Calculated properties

Cs3RhF6 (R-3), neutral F vacancy, 30-atom cell, from the pure elements by WC (remark: doubtful: it includes the strain energy of another functional's geometry) -> energy of formation 4.47 eV
MgCs2Br2Cl2 (I4/mmm) by HSE06 hybrid DFT (remark: doubtful) -> ν (Hill average) 0.292, isotropic aggregate V_S 1.492 km/s, elastic-constant Debye temperature T_D 152.6 K
Ca6InO8 (Fm-3m), neutral Kr interstitial, 30-atom cell by r2SCAN meta-GGA -> maximum host-atom displacement 0.078 Å
GaZn2Y3 (C2/m) by BLYP -> DOS within ~0.4 eV of E_F 0.815 states/eV per atom
Ta2CaBaO6 (P4/mmm), neutral F interstitial defect (F_i), 30-atom host supercell, chemical potentials taken from the elemental phases by r2SCAN+rVV10 -> energy of formation -2.30 eV
Sn3Ge2Si (Cm), (010) facet, 6.4 Å slab, dangling bonds saturated with H by DFT (PBEsol) -> surface formation energy with respect to the bulk and H2 molecules 0.391 J m⁻²
Cu2NbZrSi4 (P4mm), Ti substitutional on Zr (TiZr), 1 in every 4 substituted by r2SCAN meta-GGA -> DOS within ~0.4 eV of E_F 0.211 states/eV per atom
HfY2MgO6 (R3), neutral vacant Mg site (VMg), 40-atom host supercell, chemical potentials taken from the elemental phases by DFT (PBEsol) (remark: doubtful: the cell isn't fully relaxed) -> energy of formation 9.09 eV
Fe3Si (Fm-3m), Zr substitutional on Fe (ZrFe) (next to 4 Fe and 4 Si), 1 in every 24 substituted by PBEsol+DMFT -> maximum dynamically screened moment of a d shell in the paramagnetic state 2.354 Bohr magnetons, largest unscreened (instantaneous) d-shell local moment 2.615 Bohr magnetons
IrTiSi (Pnma), neutral Ti-on-Ir antisite defect (TiIr), 24-atom host supercell, chemical potentials taken from the elemental phases by DFT-LDA (remark: doubtful: it includes the strain energy of another functional's geometry) -> energy of formation 1.40 eV
Ba4Sr2O5N (C2/c), far pair by r2SCAN meta-GGA -> theoretical HOMO-LUMO energy gap ΔE_HL 1.391 eV
ordered Zr0.75Ti0.25N (I4/mmm) by MACE-MPA-0 (machine-learned potential) -> volume per atom 11.7 A^3/atom